When the (0001) face of Zr$_3$TaFe$_8$ in R3m, No. 160 is calculated with r2SCAN, the H adsorption energy (r2SCAN) is -0.82 eV, the S adsorption energy (r2SCAN) is -3.57 eV and the hydrogen adsorption energy minus sulfur adsorption energy with the r2SCAN meta-GGA functional is 2.75 eV.